Simulation summary

SnGeTe2 (space group Pmn21) was studied in LDA, where its density of states within about 0.4 eV of the Fermi level equals 0.092 states/eV per atom.
A neutral cadmium monovacancy in Al4Cd (space group R-3m, No. 166) (35-atom supercell) was studied in optB88-vdW, where its density of states within about 0.4 eV of the Fermi level equals 0.371 states/eV per atom.
Within PBE, nickel cobalt sulphide (NiCo2S4) (space group I4_1/amd, No. 141) is found to have a density of states within about 0.4 eV of the Fermi level of 0.574 states/eV per atom.
Within PBEsol, a neutral Na vacancy in a sheet of NaTiWO4 (28-atom cell) is found to have a density of states within about 0.4 eV of the Fermi level of 0.357 states/eV per atom, a net spin moment of the cell of 1.995 μB and a largest spin moment on one atom of 0.305 μB.
Within r2SCAN, substitutional titanium on the niobium site in Nb2CIn MAX phase (1 in every 16 substituted) is found to have a density of states within about 0.4 eV of the Fermi level of 0.423 states/eV per atom.
Ga2CaSi2 (space group I4/mmm, No. 139) was studied in revTPSS, where its density of states within about 0.4 eV of the Fermi level equals 0.328 states/eV per atom.
Substitutional silver on the zinc site in ZnSiSb2 (space group R3m, No. 160) (1 in every 7 substituted) was studied in optB88-vdW, where its density of states within about 0.4 eV of the Fermi level equals 0.257 states/eV per atom.
A neutral scandium monovacancy in Sc3ThAs4 (space group Pm-3m, No. 221) (32-atom supercell) was studied in r²SCAN+rVV10, where its density of states within about 0.4 eV of the Fermi level equals 0.175 states/eV per atom.
Al substituting for Ge in W2MoGeSi5 (space group P1) (1 in 4) was studied in PBE, where its density of states within about 0.4 eV of the Fermi level equals 0.164 states/eV per atom.
Within LAK, substitutional cadmium on the indium site in indium monoarsenide (InAs) (space group R-3m, No. 166) (+0.8% biaxial strain in the (111) plane, 1/16 doping) (remark: doubtful: the k-mesh, or the interpolation on it, may be too coarse) is found to have a density of states within about 0.4 eV of the Fermi level of 0.480 states/eV per atom.
Within PBE, a (010) slab of 1T'-tantalum(IV) telluride (space group C2/m, No. 12) (slab thickness = 5.4 Å) (remark: doubtful) is found to have a density of states within about 0.4 eV of the Fermi level of 0.500 states/eV per atom.
WNbTa2O6 (space group Cm, No. 8) was studied in PBE, where its density of states within about 0.4 eV of the Fermi level equals 0.278 states/eV per atom.
Within WC, Ti2VC3 (space group Immm) is found to have a density of states within about 0.4 eV of the Fermi level of 0.318 states/eV per atom.
Within r2SCAN, SnGe9 (space group Cm, No. 8) is found to have a density of states within about 0.4 eV of the Fermi level of 0.038 states/eV per atom.
Substitutional arsenic on the sulfur site in Cd2SSe (space group P4/nmm, No. 129) (1 in every 8 substituted) was studied in r2SCAN, where its density of states within about 0.4 eV of the Fermi level equals 0.251 states/eV per atom.
Within PBEsol, Cu3Au (space group P-6m2, No. 187) is found to have a density of states within about 0.4 eV of the Fermi level of 0.315 states/eV per atom, a shear modulus (Hill average) of 46.31 GPa, a Young's modulus (Hill average) of 126.9 GPa, an elastic constant C11 of 235.5 GPa, an elastic constant C12 of 152.8 GPa and an elastic constant C13 of 110.5 GPa. Measurements on Cu3Au (fcc, Fm-3m) find a Young's modulus of 114.74 GPa (polycrystal).